Q: What does DD-RSH-CAM give for ScAlCO [R-3m]?
A: The calculated band gap is 1.39 eV.

Task: estimate the DFT-r2SCAN result for HfNTa [P3m1].
Answer: enthalpy of formation -1.20 eV atom⁻¹

Task: estimate the r2SCAN+rVV10 result for the (110) surface of LiZn2AlSe4 [I-42m] (remark: from the mean of two faces 0.6 eV apart; about 0.6 eV less on a face of like energy).
Answer: VBM depth below vacuum (semi-local functional) 6.27 eV and electron affinity χ from a semilocal functional 3.66 eV

Task: estimate the evGW0 result for NO3Sr2Ta [Immm].
Answer: calculated band gap 2.30 eV

Task: estimate the DFT-HSE06 result for Ba2O6SrW [R-3].
Answer: volume per atom 15.8 A^3/atom

Task: estimate the DFT-PBEsol result for the Au6Pd (11-20) surface [R-3m].
Answer: work function Φ 5.27 eV

Task: estimate the DFT-r2SCAN result for Ca3Co4Ge4 [I-43m].
Answer: elongation of the equilibrium crystal shape 1, particle flatness (Wulff model) 1, weighted surface energy γ̄ (Wulff shape) 1.31 J/m^2, formation energy of a 5 nm nanoparticle -0.261 eV atom⁻¹, equilibrium crystal shape (ECS) sphericity Ψ 0.98 and {100} Wulff area fraction 0.0 %

Q: What does derived from HSE06, and from the study of doping limits (r2SCAN, against HSE06's band edges) give for Zn3BeO4 [I-42m]?
A: The Fermi energy range ΔEF between the two doping limits is 3.91 eV.

Q: What does DFT-HSE06 give for β-Ga2Se3 [Cc]?
A: The calculated direct gap Eg^dir is 1.94 eV and the calculated fundamental gap including spin–orbit effects is 1.88 eV.
In the lab, Ga2Se3 (Cc) shows a band gap of 1.98 eV (β, 300 K, electrical) and a band gap of 1.98 eV (β, 300 K, indirect, optical absorption).

Task: estimate the r2SCAN+rVV10 result for AgCl8Hg3 [P-1].
Answer: magnetization M 0.00 Bohr magnetons per atom

Task: estimate the r2SCAN+rVV10 result for the (121) surface of Ba3LaS4 [P2/c].
Answer: work function Φ 1.73 eV

Task: estimate the DFT-HSE06 result for IrO6Sr4 [R-3c].
Answer: calculated direct gap Eg^dir 1.44 eV

Q: What does HSE06+D3 give for FInO3Te [P21/c]?
A: The calculated band gap is 4.42 eV.

Task: estimate the DFT-r2SCAN result for Ni15Sb4Ta [P4/mmm].
Answer: shear modulus μ 77 GPa and E-modulus 203 GPa

Q: What does DFT-HSE06 give for AgErTe2 [P-421m] (remark: 4f levels left out)?
A: The calculated band gap is 1.41 eV.

Q: What does DFT-r2SCAN give for CoGe2Sc3 [Pnma] (remark: the magnetic order is undecided)?
A: The magnetization M is 0.04 Bohr magnetons per atom.